S2Sc2Se [Immm] was studied in r2SCAN, where its formation energy per atom equals -2.1 eV atom⁻¹.

Within r2SCAN+rVV10, Ag3ITe [Pmmn] is found to have a maximum eigenvalue of the hole effective-mass tensor of 3.63 m₀, a vertical energy spacing from the valence band edge to the next band below of 0.80 eV, a closest approach in energy of the next band to the lowest conduction band in the vicinity of the CBM of 0.46 eV, a minimum splitting between the top two valence bands near the VBM of 0.46 eV and an averaged effective mass of the heavier carrier type (electron or hole) of 0.54 m₀.